Computed values

Compound; Symmetry; System; Functional; Result
akimotoite (magnesium metasilicate); R-3, no. 148; +2% strain applied along the [0001] axis; PET-OMat-S (machine-learned potential); min. optical phonon freq. at Γ (imag. as negative) 250.5 1/cm
ordered Ta0.4Nb0.6N; P-6m2, no. 187; biaxially strained by +2.4% in the (0001) plane; SevenNet-l3i5 (machine-learned potential); volume per atom 11.5 Å³/atom